DFT results

NbNiAs2 (Pnma)
functional: r2SCAN
net spin moment: 0.0 μ_B/atom